Calculated properties

Q: What does HSE12 give for ScGa2Al2N5 (R3m) (+0.5% biaxial strain in the (0001) plane)?
A: The lowest zone-center optical phonon frequency (negative if imaginary) is 70.02 cm⁻¹.